| compound | space group | method | magnetization M [μB per atom] |
|---|---|---|---|
| Mo₃RbO₈ | P3̄m1, no. 164 | HSE06 hybrid DFT | 0.00 |